Compound, Case, Method, new Ge-H bond length in the product [Å]
(111)-oriented germanium in which every top surface atom carries one H atom, "etch step (*Ge)SiF3 + H2O(g) → *GeH + SiF3(OH)(g) (H2O breaking the last Si-Ge back bond), 1.25 nm² slab model", r2SCAN+rVV10, 1.54